{"compound": "δ-SnAu", "method": "HSE06", "remark": "not checked against measurements", "spin-summed Fermi surface area [Å⁻²]": 27.9, "average Fermi velocity [×10⁵ m/s]": 13.8, "density of states at the Fermi level [states/(eV atom)]": 0.299}
{"compound": "Be₂Ta₃", "space_group": "P4/mbm", "method": "TASK", "remark": "not checked against measurements", "spin-summed Fermi surface area [Å⁻²]": 32.1, "average Fermi velocity [×10⁵ m/s]": 4.80, "density of states at the Fermi level [states/(eV atom)]": 0.649}